Crystal  Method  Threshold voltage V_th [V]  Channel charge density [10¹²/cm²]
TiN/2.1 nm HfO2/0.5 nm SiO2 (O plane: 2 N, contact plane: 4 Hf, 2nd-plane vacancies: 2)  drift-diffusion with the PBEsol/HSE06 barrier  -0.180  16.2